Computed values

formula; symmetry; system; method; volume [Å³ per atom]
GaO; Imm2; +1% uniaxial strain along [010]; GFN1-xTB (tight binding); 17